Task: estimate the DFT-r2SCAN result for HgAl2S4 (Fd-3m).
Answer: enthalpy of formation -0.97 eV/atom